Simulation summary

* ferroelectric orthorhombic HfO$_{2}$, defect pair of substitutional Sc on the Hf site and substitutional Si on the Hf site: HSE06 hybrid DFT (remark: the host may rearrange around Sc_Hf–Si_Hf(+2); shallow levels aren't counted) highest thermodynamically stable charge state 2 e